Simulation summary

r2SCAN run on amorphous In-Ga-O with In:Ga = 1:2, O atom (bonded to 1 In and 2 Ga; 2.69 Å from the defect) (the lower in shift of 2 such) at an O vacancy holding one H (charge +1; as H on metal; the missing O was bonded to 3 Ga; nearest metals Ga at 1.9 Å, Ga at 2.3 Å, Ga at 2.7 Å, Ga at 2.9 Å and Ga at 2.9 Å) (remark: not checked against measurements; a learned potential made the glass; without the cell's charged background, about 0.2 eV higher per unit of positive charge; with the core hole its sign may differ) finished: initial-state O 1s binding-energy shift (relative to its element's mean in the defect-free film) = -0.14 eV, initial-state O 1s binding-energy shift (relative to the same atom without the defect) = 0.26 eV
RPBE//r2SCAN+rVV10 run on (100) LiF surface, ligand transfer F* + Hacac → acac* + HF, which hands acac to a top Li atom (originally bonded to 5 F), surface area of 1.18 nm² per cell (remark: r2SCAN+rVV10 missed its lab check on barriers; a higher saddle may lie on the way; a lower path may exist; other bonds change too; the barrier may be largely the molecule's release from another site; the saddle may be that of another motion) finished: reverse barrier (from the adsorbed products) = 0.27 eV
r2SCAN run on tetragonal tantalum trialuminide (I4/mmm, tetragonal), D0₂₂ structure, (001)[010] shear at a constant hydrostatic pressure of 8 GPa, other stresses relaxed, stress and strain measured from the pressurized state (remark: past the first instability in r2SCAN) finished: lowest phonon frequency (over a small supercell's wavevectors without the translations, negative if imaginary, at 24.5% shear strain) = -1.62 THz
rev-vdW-DF2 run on the reaction Rh(EtCp)(cod)* → Rh(cyclo[CCH2CH2CHCHCH2CH2CH])(EtCp)* + H* on Rh(211) precovered with 1.1 (EtCp) per nm², 1.78 nm² cell, cod: 1,5-cyclooctadiene (remark: this method missed its lab check on clean surfaces' barriers; DFT didn't follow the whole path) finished: energy of the transition state relative to the gas-phase reactant = -2.27 eV
r2SCAN-D4//ωB97X-D3(BJ) run on protonolysis reaction Ta(CH3O)4(OH)(g) + H2O(g) → Ta(CH3O)3(OH)2(g) + CH3OH(g) (remark: the same calculation in ωB97M-V missed its lab check on transition metals' reaction enthalpies) finished: reaction enthalpy at 298 K = 10.4 kJ/mol
PBEsol on HSE06 geometries run on diamond cubic elemental silicon, complex of a substitutional Te impurity and a substitutional Pt impurity, charge +1, spin 1/2, about Cs symmetry, nucleus: Te with 3 Si at 2.57 Å and 1 Pt at 2.59 Å, part of the defect, 2.59 Å from the atom with the most spin (remark: rough, as it's sensitive to the k-mesh; the isotropic part lacks core polarization; in a test radical the isotropic part was over 25% off the all-electron value) finished: isotropic ¹²⁵Te hyperfine coupling a = -150 MHz, axial ¹²⁵Te hyperfine coupling b (A∥ = a + 2b) = 4.47 MHz
HSE06 run on ordered Hf0.5Zr0.5O2 (Pc, monoclinic), Y on the Zr site, polar orthorhombic phase, Hf and Zr in alternate (001) planes, charge 0, spin 1/2, about C1 symmetry, nucleus: Y with 7 O at 2.15 to 2.38 Å, part of the defect, 2.38 Å from the atom with the most spin (remark: a lower, rearranged state exists; the isotropic part lacks core polarization) finished: principal ⁸⁹Y hyperfine value (smallest in size) = 0.17 MHz, principal ⁸⁹Y hyperfine value (middle in size) = 1.73 MHz, principal ⁸⁹Y hyperfine value (largest in size) = 1.84 MHz
HSE06 ΔSCF on r2SCAN+rVV10 geometries run on pristine AlN (10-10) facet, surface Al atom (bonded to 3 N, and to I of the adsorbate; level with the adsorbate-free surface's top heavy atom) beside reacted SiH2I2 (split into H2ISi (on Al and N) and I (on Al)), coverage 1.08 × 10¹⁴ cm⁻² (remark: its lab check passed, but had no case like this; its calibration, in a metal, may not carry over; other products may be lower) finished: core-level Al 2p3/2 binding energy (from the vacuum level of the adsorbate-free surface, calibrated to one measured line) = 78.62 eV
r2SCAN+rVV10 run on Bi6/Ag(111), non-reacted adsorption configuration (remark: this method missed its lab check; a larger cell may hold a lower, longer shape) finished: energy of the heaped or upright form less the flat-lying form = 2.16 eV
HSE06 run on a regular Si-Si bond with added NH near the interface of SiO2 on relaxed Si0.25Ge0.75(001), 0.7 Å into the Si0.25Ge0.75 from interface 2 (remark: one site in one model; shallow levels aren't counted; a lower structure may be missing) finished: stable charge across the gap of Si0.25Ge0.75 = 0.00 e
r2SCAN run on face-centered cubic gold, V_Au-mediated Re_Au diffusion, path: the lowest for long-range travel finished: migration barrier = 1.21 eV
r2SCAN run on hexagonal pentatitanium trisilicide (P6_3/mcm, hexagonal), vacancy-assisted In migration, occupying the Ti lattice site, associated with a missing Ti atom finished: magnetic moment of In (at the transition state) = 0 μB, relaxation volume (at the transition state) = 7.3 Å³, shortest In-Si distance (at the transition state) = 2.61 Å, shortest In-Ti distance (at the transition state) = 2.80 Å